An Au atom occupying a Cu lattice site (Au_Cu) in CuCo4Ta (F-43m) (1 in every 4 substituted) was studied in LDA (remark: doubtful: it includes the strain energy of another functional's geometry), where its substitutional energy equals -0.14 eV.
Within LAK, HfTi3Se8 (P-3m1) (remark: doubtful: it includes the strain energy of another functional's geometry) is found to have an E_f of -1.24 eV atom⁻¹.